Computed values

MnSiO3 (space group P21/c); r2SCAN+U; maximum on-site magnetic moment: 4.23 μB; μ_0M_s: 0.00 T; ferromagnetic stabilization energy relative to the lowest competing magnetic order: -15 meV per magnetic atom
Cr3TiN4 (space group P-6m2); r2SCAN; maximum on-site magnetic moment: 1.07 μB; μ_0M_s: 0.00 T; magnitude of the spin polarization at the Fermi level: 0.00 %; ferromagnetic stabilization energy relative to the lowest competing magnetic order: -5 meV per magnetic atom
Cr5Ge3 (space group I4/mcm); r2SCAN; maximum on-site magnetic moment: 3.04 μB; μ_0M_s: 0.00 T; magnitude of the spin polarization at the Fermi level: 0.00 %
GdReB2 (space group Pnma); r2SCAN+rVV10; maximum on-site magnetic moment: 6.97 μB; μ_0M_s: 1.60 T; magnitude of the spin polarization at the Fermi level: 26 %; ferromagnetic stabilization energy relative to the lowest competing magnetic order: 8.4 meV per magnetic atom
Y2MoRu3 (space group R-3m); r2SCAN (remark: the magnetic order is undecided); maximum on-site magnetic moment: 0.31 μB; μ_0M_s: 0.08 T; magnitude of the spin polarization at the Fermi level: 8 %; ferromagnetic stabilization energy relative to the lowest competing magnetic order: 0.0 meV per magnetic atom
MnV5O12 (space group Amm2); r2SCANh; maximum on-site magnetic moment: 2.67 μB; μ_0M_s: 0.54 T; ferromagnetic stabilization energy relative to the lowest competing magnetic order: 5 meV per magnetic atom
GdBiFe2O6 (space group P21/m); r2SCAN (remark: the magnetic order is undecided); maximum on-site magnetic moment: 6.86 μB; μ_0M_s: 0.00 T; ferromagnetic stabilization energy relative to the lowest competing magnetic order: -185 meV per magnetic atom
Sr3FeVReO9 (space group P63mc); r2SCAN; maximum on-site magnetic moment: 3.70 μB; μ_0M_s: 0.00 T; magnitude of the spin polarization at the Fermi level: 0.00 %; ferromagnetic stabilization energy relative to the lowest competing magnetic order: -14 meV per magnetic atom